formula & symmetry & system & functional & remark & energy of formation [eV] \\
\hline
La$_{2}$NiS & Cmcm & neutral S self-interstitial (S$_{i}$), 32-atom supercell, referenced to the pure elements & PET-MAD-S 1.6 (machine-learned potential) & - & -3.35 \\
Co$_{3}$Ag$_{2}$Al$_{3}$ & C2 & neutral antisite Al on the Ag sublattice (AlAg) (next to 2 Ag, 6 Al and 4 Co), 32-atom supercell, referenced to the pure elements & PET-OMat-S (machine-learned potential) & - & -0.67 \\
lutetium sesquitelluride (Lu$_{2}$Te$_{3}$) & Fddd & neutral Lu vacancy (VLu) (site 2 of 2), Te-rich environment, 40 atoms per supercell & PET-OMat-S+D3(BJ) (machine-learned potential) & - & 1.83 \\
Sc$_{6}$NiGa$_{2}$ & P$\bar{6}$2m & neutral Sc vacancy (VSc) (14-fold site), 27-atom supercell, referenced to the pure elements & r²SCAN & doubtful & 2.38 \\
3R-lithium titanium disulfide & - & neutral antisite Li on the Ti sublattice (LiTi), 52-atom supercell, referenced to the pure elements & SevenNet-0 (machine-learned potential) & - & 0.92 \\
TiTaCN & R3m & neutral B interstitial defect (B$_{i}$), 28-atom supercell, referenced to the pure elements & PET-MAD-S 1.6 (machine-learned potential) & - & 3.32 \\
PtPd2Ni5 & Pmm2 & neutral Pd-on-Pt antisite, 32-atom cell, from the pure elements & r2SCAN+rVV10 & doubtful: it includes the strain energy of another functional's geometry & 0.32 \\
SrZnGa & Imm2 & neutral Ar interstitial, 24-atom cell, from the pure elements & HSE & doubtful: it includes the strain energy of another functional's geometry & 3.89 \\
Ag$_{2}$SiTe$_{3}$ & P2$_{1}$/c & neutral Ag vacancy (VAg) (site 1 of 2), 24-atom supercell, referenced to the pure elements & PBEsol+D3(BJ) & doubtful: it includes the strain energy of another functional's geometry & 0.68 \\
Mg$_{2}$FeRh$_{4}$Ge & P4/mmm & neutral Mg vacancy (VMg) (site 2 of 2), 32-atom supercell, referenced to the pure elements & PET-OMat-S (machine-learned potential) & - & 2.31 \\
Mg$_{2}$AlBiO$_{6}$ & R3 & neutral Bi vacancy (VBi), 40-atom supercell, referenced to the pure elements & PBEsol+D3(BJ) & doubtful: it includes the strain energy of another functional's geometry & 10.27 \\
Cd$_{5}$Zn$_{3}$Se$_{6}$Te$_{2}$ & R3m & neutral Te self-interstitial (Te$_{i}$), 48-atom supercell, referenced to the pure elements & GGA-PBEsol & - & 1.48 \\
V$_{2}$Ir$_{9}$Ni & P4/mmm & neutral Ni vacancy (Vac$_{Ni}$), 48-atom supercell, referenced to the pure elements & PET-OMat-S (machine-learned potential) & - & 1.60 \\
Cd4Hg4S5Te3 & Pm & neutral S vacancy (site 4 of 5), 32-atom cell, from the pure elements & HSE & doubtful: it includes the strain energy of another functional's geometry & 1.19 \\
InAl2BP4 & R3m & neutral B vacancy, 32-atom cell, from the pure elements & r²SCAN & - & 1.22 \\
Y$_{2}$Ni$_{2}$Cu$_{3}$ & C2/m & neutral antisite Cu on the Ni sublattice (CuNi), 28-atom supercell, referenced to the pure elements & GGA-PBEsol & - & 0.16 \\
TiRhCu & I4mm & neutral O interstitial defect (O$_{i}$), 27-atom supercell, referenced to the pure elements & GGA-PBEsol & - & -1.45 \\
Ca2Ni3CuGa4 & P-4m2 & neutral Ni vacancy (5-fold site), 30-atom cell, from the pure elements & HSE & doubtful: it includes the strain energy of another functional's geometry & 0.82 \\
AlMoCN & P3m1 & neutral Mo-on-Al antisite, 36-atom cell, from the pure elements & MACE-MPA-0 (machine-learned potential) & - & 2.21 \\
La2Cu4Ga3Sn & P-4m2 & neutral Sn-on-Ga antisite (4-fold site), 30-atom cell, from the pure elements & r2SCAN+SOC & doubtful: it includes the strain energy of another functional's geometry & 0.15 \\
Hf$_{6}$C$_{3}$N$_{2}$O & P$\bar{1}$ & neutral N vacancy (VN), 36-atom supercell, referenced to the pure elements & BEEF-vdW & doubtful: it includes the strain energy of another functional's geometry & 3.17 \\
Sr$_{2}$Rh$_{3}$Zn & R$\bar{3}$m & neutral antisite Rh on the Zn sublattice (RhZn), 24-atom supercell, referenced to the pure elements & optB88-vdW & doubtful: it includes the strain energy of another functional's geometry & 0.25 \\
Mg$_{5}$P$_{8}$ & C2/m & neutral P vacancy (VP) (site 3 of 3), P-rich environment, 26 atoms per supercell & r2SCAN-L & doubtful: it includes the strain energy of another functional's geometry & 1.59 \\
ordered In$_{0.75}$Al$_{0.25}$As & P3m1 & neutral antisite In on the Al sublattice (InAl), 32-atom supercell, referenced to the pure elements & HSE & doubtful: it includes the strain energy of another functional's geometry & 0.35 \\